DFT results

* aqueous reaction HF + H8Si4 (SMILES [SiH2]1[SiH2][SiH2][SiH2]1) → SiH2F(SiH2SiH2SiH3), undissociated molecules at 1 mol/L in pure water, no explicit solvent: ωB97M-V/SMD//B3LYP-D4 (remark: checked against only a few measurements; the continuum hydrates HF too weakly) G(products) − G(reactants) at 25 °C -128.6 kJ/mol, Δ_rE (electronic) -157.4 kJ/mol